Calculated properties

Co3Ga2Ge in Cmmm by DFT-r2SCAN -> crystal density 9.20 g/cm³, energy above the convex hull of competing phases 56 meV atom⁻¹, cohesive energy per atom 4.06 eV/atom, density of states at the Fermi level 0.34 per eV per atom
C14 TiZn2 in P63/mmc by DFT-r2SCAN -> crystal density 6.70 g/cm³, energy above the convex hull of competing phases -53 meV atom⁻¹, cohesive energy per atom 2.83 eV/atom, density of states at the Fermi level 0.47 per eV per atom
Ca3V2Si4O14 in C2/c by r2SCAN+U -> crystal density 3.43 g/cm³, energy above the convex hull of competing phases 44 meV atom⁻¹
Fe6CoSi in R3m by DFT-r2SCAN -> crystal density 7.72 g/cm³, energy above the convex hull of competing phases 14 meV atom⁻¹, cohesive energy per atom 4.84 eV/atom, density of states at the Fermi level 0.56 per eV per atom
Ni2GaO4 in Fd-3m by DFT-r2SCAN -> crystal density 6.07 g/cm³, energy above the convex hull of competing phases 15 meV atom⁻¹, cohesive energy per atom 4.84 eV/atom, density of states at the Fermi level 0.45 per eV per atom
Cu2VO5 in P21/c by r2SCAN+U -> crystal density 4.08 g/cm³, energy above the convex hull of competing phases 93 meV atom⁻¹
Bi2GeTe4 in R-3m by r2SCAN+D4 -> crystal density 7.24 g/cm³, energy above the convex hull of competing phases 27 meV atom⁻¹; vs observed: density = 7.54 g/cm³ (hexagonal)
Th4Ni2C5 in P2/m by DFT-r2SCAN -> crystal density 10.49 g/cm³, energy above the convex hull of competing phases 48 meV atom⁻¹, cohesive energy per atom 6.85 eV/atom, density of states at the Fermi level 0.54 per eV per atom
BaTa6O16 in Amm2 by DFT-r2SCAN -> crystal density 8.13 g/cm³, energy above the convex hull of competing phases 6 meV atom⁻¹, cohesive energy per atom 7.27 eV/atom
Ga2SiSe in I-42d by r2SCAN+rVV10 -> crystal density 4.47 g/cm³, energy above the convex hull of competing phases 42 meV atom⁻¹, cohesive energy per atom 3.69 eV/atom
ZrWO4 in P2/c by DFT-r2SCAN -> crystal density 7.79 g/cm³, energy above the convex hull of competing phases 209 meV atom⁻¹, cohesive energy per atom 6.87 eV/atom
V8N in P42/mnm by DFT-r2SCAN -> crystal density 6.28 g/cm³, energy above the convex hull of competing phases -13 meV atom⁻¹, cohesive energy per atom 5.07 eV/atom, density of states at the Fermi level 0.95 per eV per atom